Simulation summary

Cs2PbBr4 (C2/m), on the lattice of Rb2PbBr4
functional: HSE06 hybrid DFT
average nearest-neighbor distance: 3.145 Å
average Cs-site bond length (7 nearest neighbors): 3.611 Å

titanium niobium germanide (Ti3Nb3Ge4) (Amm2, orthorhombic), +2% biaxial strain in the (001) plane, other dimensions held
functional: r2SCAN meta-GGA
average nearest-neighbor distance: 2.610 Å
distance from niobium to the closest atom in its first coordination shell: 2.651 Å
maximum first-shell bond length around niobium: 2.771 Å

La3Cu2O7 (I4/mmm), on the lattice of La3Pd2O7
functional: r2SCAN meta-GGA
average nearest-neighbor distance: 2.170 Å
average Cu-site bond length (6 nearest neighbors): 2.046 Å

gallium aluminum nitride (Ga2Al3N5) (Imm2, orthorhombic), +4.5% shear strain between [001] and [100]
functional: HSE06 hybrid DFT
average nearest-neighbor distance: 1.888 Å
distance from aluminum to the closest atom in its first coordination shell: 1.873 Å
maximum first-shell bond length around aluminum: 1.915 Å

Ti3Sn intermetallic (Pm-3m, cubic), on the lattice of Sc3Sn
functional: r2SCAN meta-GGA
average nearest-neighbor distance: 3.192 Å
average Ti-site bond length (12 nearest neighbors): 3.192 Å

Mg3Pd4Al2 intermetallic (P-3m1, trigonal), on the lattice of Mg3Pd4Hg2
functional: r2SCAN meta-GGA
average nearest-neighbor distance: 2.665 Å
average Al-site bond length (14 nearest neighbors): 2.967 Å

TaAu5 intermetallic (P4/mmm, tetragonal), +1.5% uniaxial strain along [100], other dimensions held
functional: r2SCAN meta-GGA
average nearest-neighbor distance: 2.889 Å
distance from gold to the closest atom in its first coordination shell: 2.861 Å
maximum first-shell bond length around gold: 2.993 Å

ZrTi3Si3Ge (Pm, monoclinic), +1.8% shear strain between [100] and [010]
functional: r2SCAN meta-GGA
average nearest-neighbor distance: 2.515 Å
distance from silicon to the closest atom in its first coordination shell: 2.382 Å
maximum first-shell bond length around silicon: 2.919 Å

strontium palladium zinc germanide (Sr2Pd4ZnGe3) (P-4m2, tetragonal), on the lattice of Sr2Pd4ZnSi3
functional: r2SCAN meta-GGA
average nearest-neighbor distance: 2.642 Å
mean distance between the Ge site and its first-shell neighbors: 2.499 Å

Nb2SiC (P6_3/mmc, hexagonal), on the lattice of Nb2AlC
functional: r2SCAN meta-GGA
average nearest-neighbor distance: 2.366 Å
average Si-site bond length (12 nearest neighbors): 2.963 Å

monoclinic WP2, +2.25% shear strain between [010] and [100]
functional: r2SCAN meta-GGA
average nearest-neighbor distance: 2.377 Å
distance from phosphorus to the closest atom in its first coordination shell: 2.183 Å
maximum first-shell bond length around phosphorus: 2.772 Å

calcium iridium gallium oxide (Ca2IrGaO6) (C2/m, monoclinic), +1.5% biaxial strain in the (010) plane, other dimensions held
functional: r2SCAN meta-GGA
average nearest-neighbor distance: 2.059 Å
distance from iridium to the closest atom in its first coordination shell: 1.983 Å
maximum first-shell bond length around iridium: 2.006 Å